Hf2CN4 [P-3m1] by RPA@r²SCAN → energy of formation -1.1 eV per atom
KLiRbIrH6 [F-43m] by hybrid DFT (HSE06) → energy of formation -0.3 eV per atom
LaRh2B2C [I4/mmm] by DFT (PBEsol) → energy of formation -0.6 eV per atom
Mg3AgGa2Al3 [P-62m] by DFT (r2SCAN) → energy of formation -0.1 eV per atom
NaAg2AlCl6 [R3] by DFT (r2SCAN) → energy of formation -1.4 eV per atom
Ag2TiS3 [Cc] by DFT (PBEsol) → energy of formation -0.6 eV per atom
Zn2Sn [Fm-3m] by hybrid DFT (HSE06) → energy of formation 0.1 eV per atom
YVB4 [P6/mmm] by DFT-LDA → energy of formation -0.7 eV per atom